{"formula": "titanium diboride", "sg": "No. 191", "case": "Sn substitutional on Ti", "xc": "r²SCAN", "partial charge on tin from Bader analysis [e]": 1.41, "Sn magnetic moment [Bohr magnetons]": 0, "Ω_rel [Å³]": 6.0, "minimum Sn-B distance [Å]": 2.45, "minimum Sn-Ti distance [Å]": 3.02}